Calculated properties

With r2SCAN, we obtain for Ni3O4 (space group Cmmm) an incompressibility of 168 GPa.